Calculated properties

Q: What does r²SCAN+rVV10 give for Mg₂VSe₄F (C2/m)?
A: The E_f is -1.38 eV/atom.

Task: estimate the AFQMC on cohesion (with the RPA's size correction) result for AlBO₃ (C2/c).
Answer: AFQMC cohesive energy 6.54 eV/atom and relative correlation contribution to the cohesive energy 29 %

Q: What does r2SCAN meta-GGA give for Sr₂LaSi (P2₁/c)?
A: The maximum magnetic moment on an individual atom is 0.08 μB, the volume magnetization μ0M is 0.02 T and the Fermi-level spin polarization magnitude is 20 %.

Q: What does r2SCAN meta-GGA give for MgCoRh₂ (Fm-3m)?
A: The density is 8.72 g/cc, the E_hull (compound itself excluded from the hull) is 44 meV atom⁻¹, the cohesive energy is 4.54 eV/atom and the density of states at the Fermi level is 0.95 per eV per atom.